DFT results

r2SCAN+U run on Sr2FeRhO6 [Fm-3m] finished: Fe 3d orbital occupancy per atom = 5.7, Fe 3d-band center vs. EF (occupied states) = -5.96 eV, Rh 4d orbital occupancy per atom = 6.7, Rh 4d-band center vs. EF (occupied states) = -4.45 eV, O 2p orbital occupancy per atom = 5.1, O 2p-band center vs. EF (occupied states) = -3.03 eV
r2SCAN run on Sr2MgCu2 [P4/mbm] finished: Cu 3d orbital occupancy per atom = 9.9, Cu 3d-band center vs. EF (occupied states) = -2.92 eV